DFT results

## Pd2SnSe3 [P-3m1, No. 164], (0001) surface plane, 15.0 Å film
HISS results
density of states within about 0.2 eV of the Fermi energy: 0.406 states/eV per atom